At the r²SCAN level, La2Pd4PtSn3 [No. 115] shows an interband ε2 (3 eV) of 7.9 and an interband ε2 (5 eV) of 7.0.